H3CO–Si(O)(O)–Si–OH dimers at +1% strain | GGA-PBE | energy cost of strain and steric crowding: 0.72 eV per dimer | ionisation energy I: 4.02 eV
H2P–Si–Si(O)–Br dimers at +2% strain | GGA-PBE | energy cost of strain and steric crowding: 0.77 eV per dimer | ionisation energy I: 5.18 eV